compound; symmetry; method; cell length a [Å]; unit-cell edge length b [Å]; lattice parameter c [Å]; angle between the a and c axes of the conventional cell [degrees]
OsFe₂Rh₁₁C₆; Cm; PBE; 13.02; 7.442; 4.775; 93.10